Within r²SCAN+rVV10, CsK4CuSb2 (R-3m) is found to have an electron effective mass in the ab plane of 0.25 m₀ and an electron effective mass along c of 0.23 m₀. Within r²SCAN+U+rVV10, InMn2Rb2Cl7 (I4/mmm) is found to have an electron effective mass in the ab plane of 1.0 m₀ and an electron effective mass along c of 1.9 m₀. CuSrSbTe3 (P21/m) was studied in r²SCAN+rVV10, where its electron effective mass along b equals 0.13 m₀, its electron effective mass m* along a direction tilted 2° from the reciprocal axis a* equals 0.35 m₀ and its effective mass of electrons at an angle of 2° to the crystallographic c axis equals 1.4 m₀. AlTl2CsF6 (R-3m) was studied in r2SCAN meta-GGA, where its electron effective mass in the ab plane equals 0.61 m₀ and its electron effective mass along c equals 0.65 m₀. FrRbO4 (C2/m) was studied in r2SCAN meta-GGA, where its effective electron mass at 4° to the [10−1] direction equals 1.8 m₀, its electron effective mass along b equals 3.0 m₀ and its effective electron mass at 5° to the [101] direction equals 4.8 m₀. Within r2SCAN meta-GGA, CdZrWO6 (P42nm) is found to have an electron effective mass in the ab plane of 1.6 m₀ and an electron effective mass along c of 1.8 m₀. BaCa2OsO6(O2) (P-1) was studied in r2SCAN meta-GGA, where its electron effective mass me* at 2° from a equals 0.64 m₀, its electron effective mass along b equals 0.91 m₀ and its effective electron mass at 2° to the ab-plane normal equals 4.9 m₀. TlI-type TlBr was studied in r²SCAN+rVV10, where its electron effective mass along c equals 0.28 m₀, its me*[100] equals 0.30 m₀ and its electron effective mass along b equals 0.32 m₀. In the lab, TlBr (CsCl structure, Pm-3m) shows an electron mass of 0.525 m_e (polaron mass, R point). In the lab, TlBr (phase not stated) shows an electron mass of 0.525 m_e (polaron mass, at 5 K or lower, cyclotron resonance).